1. TiTaC2 (R-3m), (11-20) surface, 7.7 Å film: r²SCAN (remark: doubtful: it includes the strain energy of another functional's geometry) γ_surf 3.7 J m-2
2. GdFeO3-type barium zirconium trisulfide(001) slab, 10.4 Å film: GGA-PBEsol γ_surf 0.6 J m-2
3. MoIr3 (Pm-3m), (111) surface, 4.4 Å film: GGA-PBE (remark: doubtful: it includes the strain energy of another functional's geometry) γ_surf 2.4 J m-2
4. copper(001) slab (Fm-3m), 3.6 Å film: GGA-PBE γ_surf 1.4 J m-2; vs expt.: Cu (Fm-3m): mean surface energy = 1.67 J/m² (near melting point)
5. hafnium platinum silicide HfPtSi (Pnma), (010) slab, 7.7 Å film: DFT-LDA (remark: doubtful: it includes the strain energy of another functional's geometry) γ_surf 2.7 J m-2
6. BaTiNi2Sb2 (R3m), (11-20) surface, 4.3 Å film: GGA-PBE (remark: doubtful: it includes the strain energy of another functional's geometry) γ_surf 0.8 J m-2
7. Pt-Au compound PtAu (R-3m), (10-10) slab, 4.1 Å film: PET-OMat-S (machine-learned potential) γ_surf 1.3 J m-2
8. HfZrO4 (Pc), (010) surface, 5.3 Å film: GGA-PBE γ_surf 1.1 J m-2
9. Co2Ni (P-3m1), (0001) surface, 6.0 Å film: MEAM (force field) γ_surf 1.7 J m-2
10. HfTiSi2 (Pmc21), (010) surface, 10.2 Å film: PET-OMat-S (machine-learned potential) γ_surf 2.2 J m-2
11. TiVO4 (Cmmm), (100) surface, 13.0 Å film: GGA-PBE γ_surf 0.2 J m-2
12. BaTaS3 (P63/mmc), (10-10) surface, 5.9 Å film: GGA-PBEsol γ_surf 0.3 J m-2